Calculated properties

- Cl₆CrCs₂In (space group Fm3̄m), on the lattice of Cs2InCrBr6: r²SCAN calculated band gap 2.2 eV
- orthorhombic tridymite (O₂Si) (space group C222₁): HISS calculated band gap 8.4 eV; vs expt.: O2Si (amorphous): band gap 8.9 eV (approximate)
- ordered Zn₀.₅Cd₀.₅CsF₃ (space group P4/mmm), at 3 GPa: HSE06 calculated band gap 5.6 eV
- GeSe (space group P6₃/mmc): rMS-RPBEl calculated band gap 0.0 eV; vs expt.: GeSe (Pnma): band gap 1.08 eV (indirect)